LDA predicts that wurtzite AlN co-doped with Li (12.5% of cation sites) and Hf (25% of cation sites) (stress-free, one quasi-random Al30Hf12Li6N48 cell, uniform polarization reversal through the layered hexagonal structure) (remark: the same calculation in r2SCAN+rVV10 missed its lab check; real films switch at far lower fields) has an intrinsic switching field from the maximum slope of the energy path, forward of 3.3 MV/cm and an ideal coercive field from the steepest point of the switching energy profile, backward of 3.9 MV/cm.
binary-encounter-Bethe (BEB) theory on G0W0 levels//ωB97X-D3(BJ) gives gaseous V(OiPr)3 (name: triisopropoxovanadium) (remark: not checked against measurements) an electron-impact total ionization cross section (TICS) at 8 eV of 0.0193 Å², an electron-impact total ionization cross section (TICS) at 10 eV of 0.253 Å², an electron-impact total ionization cross section (TICS) at 12 eV of 1.29 Å², an electron-impact total ionization cross section (TICS) at 15 eV of 4.49 Å², an electron-impact total ionization cross section (TICS) at 20 eV of 12.3 Å² and an electron-impact total ionization cross section (TICS) at 30 eV of 23.8 Å².
optB88-vdW on rev-vdW-DF2 geometries predicts that an ordered monolayer of the phosphonic acid C6H7O3P (R-PO(OH)2 → RPO3H* + ½ H2, R = phenyl) on pristine RuAl(110) (3.19 molecules per nm², 2 per cell) (remark: not checked against measurements; r2SCAN+rVV10's magnetism here may be an artefact; a ring has leant over, and binds through its carbons) has an energy change per molecule on reaction of the gas with the uncoated surface (negative if energy is released) of -2.50 eV.
r2SCAN predicts that a Zn atom (bonded to 4 O; 2.82 Å from the defect) at interstitial H (charge -1; as a hydroxyl; nearest metals Zn at 2.4 Å, Zn at 2.5 Å, Zn at 2.8 Å, Zn at 2.8 Å and Zn at 2.8 Å) in amorphous indium zinc oxide with an atomic In:Zn ratio of 1:1 (remark: such values missed their lab check; a learned potential made the glass; it may ionize in a larger cell; metals trap two of the electrons, and in HSE06 such forms are almost never as stable as charge +1) has a C_Q (e²qQ/h) of ⁶⁷Zn of 26.0 MHz and a quadrupolar asymmetry of 0.65.
r2SCAN predicts that C_O defect near the interface between amorphous Al2O3 and the amorphous InGaZn4O7 beneath it (0.3 Å into the amorphous Al2O3 from interface 1) (remark: one site in one model; a metastable level in HSE06; includes a wider rearrangement of the stack; the same calculation in HSE06 missed its lab check) has a Fermi level above the amorphous InGaZn4O7 VBM at which charge states +4 and +3 have equal formation energy of 1.14 eV and a Fermi level above the amorphous InGaZn4O7 VBM at which charge states +3 and +2 have equal formation energy of 1.08 eV.
PBEsol predicts that a perovskite cell of 8 BaTiO3 units with 1 of its titanium atoms replaced by cerium (stress-free, space group R3m, pseudocubic axes a ≤ b ≤ c) (remark: not checked against measurements; includes local shifts around the defects) has a mean polar displacement Δ_Ti along a of 0.133 Å, a mean polar off-centring of titanium along the b axis of 0.133 Å and a mean Ti polar displacement along the c axis of 0.133 Å.
HSE06 on r²SCAN geometries predicts that bulk BAs (F-43m) in which Ge substitutes for 6.25% of the B (N_Ge = 2.3×10²¹ cm⁻³) (periodic array of neutral dopants, at the undoped r2SCAN lattice, no spin-orbit coupling) (remark: this method missed its lab check) has an electron effective mass from the plasma frequency of 0.386 mₑ and an unscreened plasma frequency of 2.86 eV.
PBEsol gives the band of the bend of CH bonded to two C and Ru (mixed with the C-C stretch of CH bonded to two C and Ru; the highest in wavenumber of 7 such; 2 modes per cell) at the reacting site after the step Ru(chd)(CO)3 → Ru(chd)(CO)2* + CO (chd = 1,3-cyclohexadiene) on β-Si3N4(0001) surface terminated with 6.0 NH2 and 6.0 NH per nm² (1.5 nm² cell) (remark: such values missed their lab check in r2SCAN+rVV10; the product may have lower forms) an ω_harm (intensity-weighted mean) of 1386 cm-1.
r2SCAN predicts that an O atom (bonded to 4 In and 1 Zn; 3.06 Å from the defect) at interstitial H (charge -1; as H on metal; nearest metals In at 1.9 Å, In at 1.9 Å, In at 2.5 Å, In at 3.1 Å and In at 3.4 Å) in amorphous indium zinc oxide with an atomic In:Zn ratio of 2:1 (remark: not checked against measurements; a learned potential made the glass; the structure isn't a minimum in HSE06; usually not the lowest form at this charge; includes a lasting rearrangement of the glass; without the cell's charged background, about 0.2 eV higher per unit of positive charge; with the core hole its sign may differ) has an initial-state O 1s core-level binding energy shift relative to the O average in the defect-free film of 0.19 eV and an O 1s BE shift (initial state only, same atom, defective minus pristine) of 0.12 eV.
HSE06 gives the complex formed by Ta at the Hf position and La at the Hf position in HZO (Pc, No. 7) (an ordered alloy, in its lowest form at each charge) (remark: the supercell may bias an open shell's anisotropy; not checked against measurements) a rate of change of the formation energy with equibiaxial tensile strain in (001), charge -1, Fermi level at the top of the valence band of -211 meV/% and a dE^f/dε under [100] uniaxial tension, charge state -1, E_F = E_V of -33 meV/%.
binary-encounter-Bethe (BEB) theory on G0W0 levels//ωB97X-D3(BJ) predicts that gaseous C2H5 (name: ethyl radical) (remark: not checked against measurements) has a peak position of the electron-impact ionization cross section of 72 eV.
rev-vdW-DF2 predicts that the band of the antisymmetric Ge-H stretch of GeH3 bonded to Si (4 modes per cell) at the reacting site after the step Ge2H6(g) → GeH3* + GeH3* (at an adatom and the nearest rest atom (bare Si and bare Si)) on clean Si(111) surface in its 2×2 reconstruction with adatoms (1.5 nm² cell) (remark: the product may have lower forms) has an ω_harm (intensity-weighted mean) of 2055 cm-1.
binary-encounter-Bethe (BEB) theory on G0W0 levels//ωB97X-D3(BJ) gives gaseous GeBrI2 (name: bromodiiodogermyl radical) (remark: not checked against measurements) an electron-impact total ionization cross section (TICS) at 10 eV of 0.190 Å², an electron-impact total ionization cross section (TICS) at 12 eV of 2.00 Å², an electron-impact total ionization cross section (TICS) at 15 eV of 5.79 Å², an electron-impact total ionization cross section (TICS) at 20 eV of 10.7 Å², an electron-impact total ionization cross section (TICS) at 30 eV of 16.2 Å² and an electron-impact total ionization cross section (TICS) at 50 eV of 19.1 Å².
r²SCAN+rVV10 gives a shorted capacitor of polar (Pca21) Hf0.5Zr0.5O2 (001) between RuAl(110) electrodes (8 cation planes thick, ordered alloy, CsCl-type RuAl strained to fit the film, abrupt single-domain model, polarization counted from cubic fluorite, with 1/2 N added for each outermost cation at its top interface, polarized away from the top interface, at the interface that the polarization points toward) (remark: not checked against measurements; the film reconstructed here) a number of contacts per unit area between film O and electrode Al atoms of 5.0 per nm², a minimum d(O–Al) across the interface (film O, electrode Al) of 1.83 Å, an average length of interfacial contacts between O atoms of the film and Al atoms of the electrode of 1.91 Å, a number of contacts per unit area between film O and electrode Ru atoms of 7.6 per nm², a minimum d(O–Ru) across the interface (film O, electrode Ru) of 2.16 Å and an average length of interfacial contacts between O atoms of the film and Ru atoms of the electrode of 2.32 Å.
r²SCAN on HSE06 geometries predicts that Ge on Al's site next to a vacancy of Al in wurtzite AlN (P63mc) (charge +1, spin 3/2, about Cs symmetry, nucleus: Al with 4 N at 1.87 to 1.90 Å, 4.61 Å from the atom with the most spin) has an e²qQ/h of ²⁷Al of 4.30 MHz and a ∫(ρ↑ − ρ↓) dV over the atom's Voronoi cell of -0.004 electrons.
r2SCAN gives the complex formed by H in an interstitial position and an Al substitutional in germanium (at the measured lattice, charge 0, Cs symmetry, local vibrational mode: the 5th highest of 5, a bend or wag of H across its bonds to Ge and Al) (remark: the cell may be too small) a fraction of the mode's kinetic energy localized on the defect's H atom of 0.72, a modal KE fraction (nearby Ge, higher value of 2) of 0.08, a modal KE fraction (nearby Ge, lower value of 2) of 0.08 and an angular deviation from ⟨110⟩ of the motion of the hydrogen atom in the defect of 0 deg.
rev-vdW-DF2 predicts that the reaction Ti(N(CH3)2)2Cl2* + H* → Ti(N(CH3)2)Cl2* + HN(CH3)2* on Si-terminated C49-TiSi2(021) (axes a < c < b) (remark: this method puts whole depositions too far uphill) has a reaction energy at infinite separation of the adsorbed species of 0.16 eV.
ωB97X-D3(BJ) predicts that the activated complex in the gas-phase protolytic reaction between MoOCl4 and CH3CH2OH that yields MoO(CH3CH2O)Cl3 and HCl (singlet path) has an imaginary frequency ν‡ (absolute value) of 858 cm-1 and a Hirshfeld partial charge summed over the first reactant's atoms of -0.09 e.
r²SCAN+rVV10 gives HfO2:(Sc,P) in the polar Pca2₁ phase, on 3.12% and 3.12% of cation sites respectively (stress-free, one quasi-random Hf30ScPO64 cell, single domain, axis 1 the long one and 3 along the polarization as counted from fluorite) (remark: not checked against measurements) a piezoelectric tensor element e33 of -1.25 C/m², a piezoelectric tensor element e31 of -1.74 C/m², a piezoelectric tensor element e32 of -1.49 C/m², a piezoelectric tensor element e15 of -0.23 C/m² and a piezoelectric tensor element e24 of 0.61 C/m².
ωB97M-V//ωB97X-D3(BJ) gives the protolytic ligand substitution of Ti(CH3)Cl3(g) with (CH3)3CNH2(g) that produces Ti((CH3)3CNH)Cl3(g) and releases CH4(g) (remark: this method missed its lab check on transition metals' reaction enthalpies) an enthalpy of reaction at 298 K of -116.3 kJ/mol, a Δ_rG(100 °C, 1 bar) of -104.1 kJ/mol, a Δ_rG(200 °C, 1 bar) of -99.8 kJ/mol, a Δ_rG(300 °C, 1 bar) of -95.3 kJ/mol and a Δ_rG(400 °C, 1 bar) of -90.5 kJ/mol.
ωB97M-V/SMD//B3LYP-D4 gives the second intermediate in the aqueous cleavage of the Si-O bond of Si(OH)2-O in the ring Si(OH)2O(SiH2O)4 (a cluster model of SiO2) by H3PO4 with H3O⁺ (3 further explicit waters, etchant at 1 mol/L, its parts already together, associative path; at this point: adduct) a Wiberg bond order between the central Si and the leaving O of 0.37, an IAO atomic charge at the Si centre of 1.88 e and an IAO charge on the leaving O of -0.85 e.
DLPNO-CCSD(T)/CBS//B3LYP-D4 plus ωB97M-V/SMD solvation with no outer waters predicts that the formation of [Ag(C2H2N3)2]⁻ from [Ag(C2H2N3)(H2O)] and C2H2N3⁻ in aqueous solution with release of H2O (ligand, in any protonation state: 1,2,4-triazole) (remark: the same calculation in ωB97M-V/SMD missed its lab check; the method's mean absolute error on like measurements is 9.5 log units) has a base-10 logarithm of the binding constant K at 25 °C of 10.3.
r²SCAN on HSE06 geometries predicts that Zr on Hf's site next to Zr on Hf's site in monoclinic HfO2 (P21/c) (charge -1, spin 1/2, about C1 symmetry, nucleus: Hf with 7 O at 2.05 to 2.25 Å, 5.76 Å from the atom with the most spin) has a ∫(ρ↑ − ρ↓) dV over the atom's Voronoi cell of 0.009 electrons.
r2SCAN predicts that interstitial W in amorphous Ru46W28N26 (relaxed from the largest voids, mean over sites) (remark: not checked against measurements; a learned potential made the glass) has a solution energy referenced to bulk W of 0.35 eV.